Simulation summary

compound & theory & remark & nearest surface Si distance from adsorbate W [Å] & shortest W(adsorbate)–W(surface) bond length [Å] & W–F bond length in the adsorbate [Å] \\
\hline
WF$_{2}$ adsorbate on the silicon-terminated (112) face of tetragonal-phase WSi$_{2}$ & rev-vdW-DF2 & some starts fell apart, so it may be short-lived & 2.50 & 3.29 & 1.93 \\